First-principles data

| Formula | Space group | Case | Functional | Volume [A^3/atom] |
|---|---|---|---|---|
| Sn2Si3C4Ge | Cm | +2% biaxial strain in the (001) plane | PBEsol | 14.8 |